Simulation summary

With optB88-vdW//r2SCAN+rVV10, we obtain for the reaction Hf(NMe2)4 → Hf(NMe2)3* + NMe2* (Hf(NMe2)4 = tetrakis(dimethylamido)hafnium) at a full inhibitor layer of iodoethane (bound by EtI → C2H4* + I* + ½ H2; 2.5 per nm²), less one molecule per cell, on bare Ru(0001) (1.57 nm² cell) (remark: not checked against measurements; the inhibitors move aside, over an unknown barrier) a transition-state level, with the zero of energy at the separated reactants of -0.42 eV, a barrier height measured from the adsorbed state of 0.40 eV, a shift of the transition-state energy by the inhibitor, inhibited less uninhibited surface, each at its best site of 2.14 eV and an adsorbed-product state energy with respect to the isolated reactants of -0.95 eV.

Calculations on the reaction Si-O + H2O → Si-OH + H-O of one molecule with one Si-O bond in amorphous Hf$_2$Si$_2$O$_5$N$_2$ network (at one 1.7 Å bond picked as typical, with the attacked Si bonded to 3 O and 1 N, and the leaving O to 2 Si and 1 Hf at angles of 121° and 127° to the bond) with PBE0-D3(BJ) on r2SCAN+rVV10 geometries (remark: barely checked against measurements; a learned potential made the glass; other bonds change too; probably about 0.2 eV too low, to judge by coupled cluster on molecules; the search is unsure in glasses with a metal) yield a transition-state energy relative to the gas-phase molecule and pristine glass of 2.23 eV.

Calculations on the reaction Mo(CO)6 → Mo(CO)5* + CO* at a full inhibitor layer of HCOOH (bound by HCOOH → CHO2* + ½ H2; 7.2 per nm²) on bare Mo(110) (1.54 nm² cell) with r2SCAN+rVV10 (remark: not checked against measurements; the inhibitors move aside, over an unknown barrier) yield a transition-state level, with the zero of energy at the separated reactants of 2.71 eV, a barrier height measured from the adsorbed state of 3.10 eV, a shift of the transition-state energy by the inhibitor, inhibited less uninhibited surface, each at its best site of 8.02 eV and an adsorbed-product state energy with respect to the isolated reactants of 0.83 eV.

With rev-vdW-DF2//r2SCAN+rVV10, we obtain for the reaction HfCl4 → HfCl3* + Cl* at a full inhibitor layer of (dimethylamino)trimethylsilane (bound by SiMe3(NMe2) → SiC5H14N* + ½ H2; 1.8 per nm²) on clean (111) surface of platinum (1.67 nm² cell) (remark: not checked against measurements; the inhibitors move aside, over an unknown barrier; the top may be a constrained point on the way into the layer) a transition-state level, with the zero of energy at the separated reactants of -0.01 eV and a shift of the transition-state energy by the inhibitor, inhibited less uninhibited surface, each at its best site of 1.19 eV.

With ωB97M-V//r2SCAN+rVV10, we obtain for the reaction O-[C3H9Si]* + RuCpEt(CO)2 → O-Ru(C5H5)(CO)2* + [C3H9Si]Et (RuCpEt(CO)2 = dicarbonyl(cyclopentadienyl)(ethyl)ruthenium) at a full inhibitor layer of (dimethylamino)trimethylsilane (bound by SiMe3(NMe2) + H* → SiC3H9* + C2H7N; 2.8 per nm²), less one molecule per cell, on amorphous SiO$_2$ with 4.1×10¹⁴ OH/cm² (1.45 nm² cell) (remark: not checked against measurements; from a constrained structure, not a true saddle; one patch of a glass that a learned potential made; the slab has a lower form) a transition-state level, with the zero of energy at the separated reactants of 4.18 eV and a barrier height measured from the adsorbed state of 4.95 eV.

Calculations on the reaction B-N + H2O → B-OH + H-N of one molecule with one B-N bond in a-SiBCN (8 at.% H, Si$_{28}$B$_{24}$N$_{54}$C$_8$H$_{10}$ supercell) (at one 1.45 Å bond picked for a low transition state, with the attacked B bonded to 3 N, and the leaving N to 1 H and 2 B at angles of 104° and 118° to the bond) with r2SCAN+rVV10 (remark: barely checked against measurements; the glass is a bond-switching model; this glass's gap and easiest reactions may be those of defects; probably about 0.2 eV too low, to judge by coupled cluster on molecules; the attacked bond doesn't fully break) yield a transition-state energy relative to the gas-phase molecule and pristine glass of -0.30 eV.

Calculations on the reaction Si-O + H2 → Si-H + H-O of one molecule with one Si-O bond in phosphosilicate glass (PSG) with P:Si = 1:8 (Si$_{32}$P$_4$O$_{74}$ model) (at one 1.63 Å bond picked for a low transition state, with the attacked Si bonded to 4 O, and the leaving O to 2 Si at an angle of 132° to the bond) with r2SCAN+rVV10 (remark: barely checked against measurements; the glass is a bond-switching model; probably about 0.2 eV too low, to judge by coupled cluster on molecules) yield a transition-state energy relative to the gas-phase molecule and pristine glass of 2.09 eV and a barrier height from the molecule's lowest-energy configuration adjacent to the bond of 2.24 eV.

Calculations on the reaction [C4H9S]* + MoCl5 → Cl* + [C4H9S]MoCl4 at a full inhibitor layer of butanethiol (bound by BuSH + OH* → C4H9S* + H2O; 5.7 per nm²) on Co native oxide surface model: wurtzite CoO(0001), 5.7 OH/nm², all bridging (1.40 nm² cell) with HSE06-D3(BJ)//r2SCAN+rVV10 (remark: not checked against measurements; a higher saddle may lie on the way; from a constrained structure, not a true saddle; its electronic state is in doubt) yield a transition-state level, with the zero of energy at the separated reactants of 1.38 eV and a barrier height measured from the adsorbed state of 1.70 eV.

With HSE06-D3(BJ)//r2SCAN+rVV10, we obtain for the reaction Ru(tmm)(CO)3 → Ru(tmm)(CO)2* + CO (Ru(tmm)(CO)3 = tricarbonyl(trimethylenemethane)ruthenium) at a full inhibitor layer of butylphosphonic acid (bound by BuPO3H2 + OH* → PC4H10O3* + H2O; 1.4 per nm²) on native oxide of tungsten, modeled as amorphous WO$_3$ with 4.1 OH per nm² (1.46 nm² cell) (remark: not checked against measurements; an unconfirmed saddle; one patch of a glass that a learned potential made) a transition-state level, with the zero of energy at the separated reactants of 0.97 eV, a barrier height measured from the adsorbed state of 1.80 eV and a shift of the transition-state energy by the inhibitor, inhibited less uninhibited surface, each at its best site of -0.08 eV.

With r2SCAN+rVV10, we obtain for the reaction RuCp2 → C10H9Ru* + H* (by C-H scission, with the H going to the surface's N; RuCp2 = bis(cyclopentadienyl)ruthenium) at a full inhibitor layer of butylphosphonic acid (bound by BuPO3H2 → PC4H10O3* + ½ H2; 5.6 per nm²) on bare TiN(100) slab (1.78 nm² cell) (remark: not checked against measurements; a surface atom is drawn up, over an unknown barrier; from a constrained structure, not a true saddle) a transition-state level, with the zero of energy at the separated reactants of 14.27 eV and a shift of the transition-state energy by the inhibitor, inhibited less uninhibited surface, each at its best site of 14.04 eV.

With PBE0-D3(BJ) on r2SCAN+rVV10 geometries, we obtain for the reaction Si-O + H2O → Si-OH + H-O of one molecule with one Si-O bond in amorphous Si$_4$O$_5$N$_2$ network (lowest found in a search over such bonds) (remark: barely checked against measurements; a learned potential made the glass; probably about 0.2 eV too low, to judge by coupled cluster on molecules) a transition-state energy relative to the gas-phase molecule and pristine glass of -0.01 eV.

With rev-vdW-DF2//r2SCAN+rVV10, we obtain for the reaction O-H* + HfCp2Me2 → O-Hf(C5H5)2Me* + CH4 (HfCp2Me2 = bis(cyclopentadienyl)dimethylhafnium) at a full inhibitor layer of acetylacetone (enol) (bound by Hacac + OH* → C5H7O2* + H2O; 3.3 per nm²), less one molecule per cell, on amorphous HfO$_2$ with 6.7×10¹⁴ OH/cm² (1.19 nm² cell) (remark: not checked against measurements; a higher saddle may lie on the way; a spectator ligand has slipped on or left its metal; an unconfirmed saddle; one patch of a glass that a learned potential made) a transition-state level, with the zero of energy at the separated reactants of 2.17 eV, a barrier height measured from the adsorbed state of 2.71 eV and a shift of the transition-state energy by the inhibitor, inhibited less uninhibited surface, each at its best site of 2.44 eV.